Simulation summary

Si, (B_Si + Mnᵢ) complex, charge +1, spin 5/2, about C3v symmetry, nucleus: Si with 4 Si at 2.36 to 2.42 Å and 1 Mn at 2.82 Å, 2.82 Å from the atom with the most spin, mean of 3 alike; HSE06 (remark: the isotropic part lacks core polarization); isotropic part of the ²⁹Si hyperfine tensor -5.09 MHz; silicon-29 dipolar hyperfine coupling constant (A∥ − A_iso)/2 -0.86 MHz
4H-SiC (P6₃mc, hexagonal), (B_Si + Vac_C) complex, 4H polytype, charge 0, spin 1/2, on the hexagonal site of C and the quasi-cubic site of Si, about Cs symmetry, nucleus: Si with 3 C at 1.88 to 1.93 Å, 3.11 Å from the atom with the most spin, mean of 2 alike; r²SCAN on HSE06 geometries (remark: the isotropic part lacks core polarization); isotropic part of the ²⁹Si hyperfine tensor -60.3 MHz; silicon-29 dipolar hyperfine coupling constant (A∥ − A_iso)/2 -9.78 MHz